DFT results

## radium niobium fluoride (RaNbF$_6$) (C2/m)
DFT (r2SCAN) results
electron effective mass m*: 11.00 m₀

## barium lanthanum telluride (BaLa$_2$Te$_4$) (Cmcm)
r²SCAN+rVV10 results
electron effective mass m*: 0.55 m₀

## Ba-Pt-Cu compound BaPt$_2$Cu$_3$ (P6/mmm)
DFT (r2SCAN) results
cell volume per atom: 17.9 Å³/atom

## niobium carbide (Nb$_{10}$C$_7$) (C2/m)
DFT (r2SCAN) results
interband contribution to ε$_2$ at 0.5 eV: 87
interband contribution to ε$_2$ at 0.75 eV: 55
interband contribution to ε$_2$ at 1 eV: 41
interband contribution to ε$_2$ at 1.25 eV: 34
interband contribution to ε$_2$ at 1.5 eV: 29
interband contribution to ε$_2$ at 2 eV: 22

## Cr-Ni-Ir compound CrNiIr$_2$ (I4/mmm)
DFT (r2SCAN) results
reflection dip wavelength λ$_{dip}$: 580 nm
reflectance at the local minimum of the reflection spectrum: 62 %

## SbAt3Cl8 (P-1)
r²SCAN+rVV10 results
distance to the convex hull: 5 meV/atom
ρ: 4.48 g cm⁻³
formation energy per atom including spin-orbit coupling: -0.669 eV per atom

## Sc-Ir-Zn-Ga compound ScIrZnGa (F$\bar{4}$3m)
DFT (r2SCAN) results
reflection dip wavelength λ$_{dip}$: 400 nm
reflectance at the local minimum of the reflection spectrum: 39 %

## Ba3PaZr2O9 (P-3m1)
DFT (r2SCAN) results
Zr-site V$_{zz}$: 0.59 ×10²¹ V/m²
asymmetry parameter η of the Zr EFG tensor: 0.00
Zr quadrupolar coupling constant C$_Q$ (absolute value): 2.52 MHz
highest Zr NQR frequency: 0.755 MHz

## CsAg2I3 (Pnma)
r²SCAN+rVV10 results
mean net atomic charge of Cs from Bader analysis: 0.83 e
mean net atomic charge of Ag from Bader analysis: 0.30 e
mean net atomic charge of I from Bader analysis: -0.48 e

## Ca-Pt-Al compound CaPt$_2$Al$_2$ (I4/mmm)
DFT (r2SCAN) results
number of 5d electrons per platinum atom in filled states: 9.2
DOS-weighted average of E − E$_F$ over occupied Pt 5d states: -3.93 eV
number of 3p electrons per aluminum atom in filled states: 2.2
DOS-weighted average of E − E$_F$ over occupied Al 3p states: -4.05 eV

## potassium neptunium oxide (K$_5$NpO$_6$) (C2/m)
DFT (r2SCAN) results
number of 3p electrons per potassium atom in filled states: 6.0
occupied K 3p band center relative to the valence band maximum: -12.16 eV
number of 6d electrons per neptunium atom in filled states: 1.8
occupied Np 6d band center relative to the valence band maximum: -2.53 eV
number of 5f electrons per neptunium atom in filled states: 3.5
occupied Np 5f band center relative to the valence band maximum: -1.57 eV

## C3H7CdNO6 (Pna21)
r²SCAN+rVV10 results
stiffness coefficient c$_{44}$: 9.7 GPa
stiffness coefficient c$_{55}$: 9.4 GPa
stiffness coefficient c$_{66}$: 12.3 GPa

## thallium silver plutonium oxide (Tl$_2$AgPu$_3$O$_{12}$) (R$\bar{3}$m)
r²SCAN+U results
magnetic moment per atom: 0.06 μB/atom

## IrBiSb (P21/c)
DFT (r2SCAN) results
cell volume per atom: 23.7 Å³/atom

## ordered Ba$_{0.5}$Sr$_{0.5}$As (P$\bar{6}$2m)
r²SCAN+rVV10 results
electron effective mass m*: 0.22 m₀

## sodium silver fluoride (NaAg$_4$F$_7$) (P1)
r²SCAN shifted to the HSE06 gap results
refractive index at 589 nm at 32° to the c axis: 2.82
index of refraction at 589 nm along a principal axis tilted 48° from b: 1.86
refractive index at 589 nm for light polarized at 37° to a: 3.52

## Sr2In3 (Fdd2)
DFT (r2SCAN) results
interband contribution to ε$_2$ at 0.5 eV: 59
interband contribution to ε$_2$ at 0.75 eV: 39
interband contribution to ε$_2$ at 1 eV: 35
interband contribution to ε$_2$ at 1.25 eV: 37
interband contribution to ε$_2$ at 1.5 eV: 29
interband contribution to ε$_2$ at 2 eV: 18

## Mg-Ag-Ga compound Mg$_2$Ag$_3$Ga$_2$ (Immm)
DFT (r2SCAN) results
interband contribution to ε$_2$ at 3 eV: 9.0
interband contribution to ε$_2$ at 5 eV: 2.8

## Ba$_2$Zn(PO$_4$)$_2$ (C2/m)
hybrid DFT (HSE06) results
computed minimum direct energy gap: 5.70 eV
computed band gap including spin-orbit coupling: 5.43 eV

## Zr-Rh-Zn compound ZrRh$_4$Zn$_3$ (R$\bar{3}$m)
DFT (r2SCAN) results
mean net atomic charge of Zr from Bader analysis: 1.72 e
mean net atomic charge of Rh from Bader analysis: -0.71 e
mean net atomic charge of Zn from Bader analysis: 0.38 e

## CuIBr3 (P-1)
r²SCAN+rVV10 results
Cu–Br nearest-neighbor distance: 2.38 Å
I–Br nearest-neighbor distance: 2.58 Å

## BaCu4SbP2 (P4/mmm)
DFT (r2SCAN) results
number of 5p electrons per barium atom in filled states: 6.0
DOS-weighted average of E − E$_F$ over occupied Ba 5p states: -13.56 eV
number of 3d electrons per copper atom in filled states: 9.7
DOS-weighted average of E − E$_F$ over occupied Cu 3d states: -3.24 eV
number of 5s electrons per antimony atom in filled states: 1.7
DOS-weighted average of E − E$_F$ over occupied Sb 5s states: -9.73 eV

## Sb$_4$O$_6$I (C2/m)
r²SCAN+rVV10 results
ρλ figure of merit along the worst transport axis: 391 ×10⁻¹⁶ Ω m²

## lanthanum yttrium arsenide (La$_2$YAs$_2$) (P4/mbm)
r²SCAN+rVV10 results
ω$_p$: 2.41 eV
Fermi velocity v$_F$ (rms): 2.78 ×10⁵ m/s
ρλ: 25.9 ×10⁻¹⁶ Ω m²
lowest plasma frequency ω$_p$: 2.23 eV
ω$_p$,max: 2.74 eV
ρλ along the most favorable axis: 20.4 ×10⁻¹⁶ Ω m²

## Mn-Rh compound Mn$_5$Rh$_3$ (Cmmm)
DFT (r2SCAN) results
unscreened intraband plasma energy: 3.07 eV
minimum principal-axis bare plasma energy ħω_p,min: 2.88 eV
lowest plasmon excitation energy: 9.91 eV
solar-weighted absorptance of an optically thick sample: 40 %
visible light transmittance of a 10 nm film: 14 %
width of the hyperbolic frequency range: 0.00 eV

## cerium gadolinium tantalum oxide (CeGd$_2$TaO$_7$) (Cmcm)
r²SCAN+U results
average atomic basin volume of cerium from Bader analysis: 17.8 Å^3
average atomic basin volume of gadolinium from Bader analysis: 14.3 Å^3
average atomic basin volume of tantalum from Bader analysis: 9.1 Å^3
average atomic basin volume of oxygen from Bader analysis: 14.1 Å^3

## Ba-Pt-In compound BaPt$_3$In$_2$ (P6/mmm)
DFT (r2SCAN) results
number of 5p electrons per indium atom in filled states: 2.3
DOS-weighted average of E − E$_F$ over occupied In 5p states: -3.66 eV

## lanthanum ruthenium platinum germanide (LaRuPtGe$_2$) (P4/nmm)
DFT (r2SCAN) results
mean net atomic charge of La from Bader analysis: 1.64 e
mean net atomic charge of Ru from Bader analysis: -0.61 e
mean net atomic charge of Pt from Bader analysis: -1.29 e
mean net atomic charge of Ge from Bader analysis: 0.13 e

## hafnium titanium telluride (Hf$_2$TiTe$_4$) (C2/m)
r²SCAN+rVV10 results
stiffness coefficient c$_{44}$: 51.6 GPa
stiffness coefficient c$_{55}$: 37.6 GPa
stiffness coefficient c$_{66}$: 44.0 GPa
stiffness coefficient c$_{15}$: -20.7 GPa
stiffness coefficient c$_{25}$: 9.5 GPa
stiffness coefficient c$_{35}$: 11.8 GPa

## tantalum molybdenum oxide (TaMoO$_4$) (I4$_1$md)
r²SCAN+U results
mean Mo spin magnetic moment including the spin polarization it induces: 1 μ_B

## C16H19ClFN (P-1)
r²SCAN+rVV10 results
average atomic basin volume of carbon from Bader analysis: 10.4 Å^3
average atomic basin volume of hydrogen from Bader analysis: 6.1 Å^3
average atomic basin volume of nitrogen from Bader analysis: 8.5 Å^3
average atomic basin volume of chlorine from Bader analysis: 35.3 Å^3
average atomic basin volume of fluorine from Bader analysis: 16.2 Å^3

## Y-Sc-Ru compound Y$_4$ScRu$_5$ (P4/mmm)
DFT (r2SCAN) results
remark: metallic, and in good metals electrons carry most of the heat
B/G: 2.49
longitudinal wave speed c$_L$: 4.87 km s⁻¹
transverse wave speed c$_T$: 2.49 km s⁻¹
mean sound velocity v$_m$: 2.79 km s⁻¹
θ$_D$: 312 K
minimum lattice thermal conductivity: 0.77 W m⁻¹ K⁻¹